Calculated properties

1. BCRh6Y2 (No. 225): DFT (r2SCAN) lowest zone-centre optic mode frequency (negative when imaginary) 101.7 cm^-1
2. Hf2TiMnAl3 (P6mm), +1% uniaxial strain along [11-20]: DFT (r2SCAN) (remark: doubtful) lowest zone-centre optic mode frequency (negative when imaginary) 110.8 cm^-1
3. SrAgIBr5 (P1): SOGGA heat of formation -0.97 eV atom⁻¹
4. Ag2Hg2Sc2TeS5 (P1): HISS mean atomic volume 26.0 A^3/atom
5. In2LaN5Sc2 (No. 12): DFT (r2SCAN) calculated bandgap 1.77 eV
6. Ga4SSe3 (No. 186), -2.4% (0001) biaxial strain: r²SCAN+D3(BJ) calculated Eg (direct) 2.182 eV
7. Al3RhTiW (No. 38): DFT (PBEsol) polycrystalline longitudinal sound velocity 5.809 km/s, polycrystalline transverse sound velocity 3.032 km/s, θD from the mean sound velocity 412.4 K
8. CuFSeSr (No. 129), +1% [110] uniaxial strain: PET-OMAD-S (machine-learned potential) E(ε) − E(0) 0.332 meV per atom, uniaxial stress σ (positive in tension) 0.612 GPa
9. ClF2K (No. 166): DFT (LDA) mean atomic volume 21.0 A^3/atom
10. Ga3InP3Sb (No. 38): mTASK hole eff. mass (directional harmonic avg.) 0.178 mₑ
11. AlGa2LaMg (No. 119): PET-OMat-S (machine-learned potential) mean atomic volume 21.7 A^3/atom
12. Au2In2TeSe3 (P1): DFT (r2SCAN) (remark: doubtful) hole eff. mass (directional harmonic avg.) 0.526 mₑ
13. Zn4O3S (I-42m), at 12 GPa: optB88-vdW mean atomic volume 12.8 A^3/atom
14. CdCl6Cs2Sr (No. 225), +0.8% (110) biaxial strain: hybrid DFT (HSE06) mean atomic volume 33.3 A^3/atom
15. CdPbSe2 (No. 26): hybrid DFT (HSE06) average electron effective mass 0.47 mₑ
16. Cl6Na2PbSr (No. 146): MVS (remark: doubtful) hole eff. mass (directional harmonic avg.) 5.735 mₑ